Task: estimate the r2SCAN+rVV10 result for a surface N atom (bonded to 5 Ta, and to Hf of the adsorbate; 0.5 Å below the adsorbate-free surface's top heavy atom) beside intact adsorbed HfI4 on clean, distorted cubic TaN(100) surface (surface coverage 0.65 nm⁻²) (remark: the thin slab distorts; the surface is metastable, as it has a lower form).
Answer: minimum N–Ta bond length 2.19 Å, longest N-Ta bond distance 2.30 Å and N(surface)-Hf(adsorbate) bond distance 2.08 Å